* hexagonal NbSiC2 in No. 186: r2SCAN energy of formation 0.0 eV per atom
* high tridymite (silica), +0.75% shear strain between [11-20] and [0001]: r2SCAN (remark: doubtful) hole mass (harmonic mean over directions) 1.471 m_e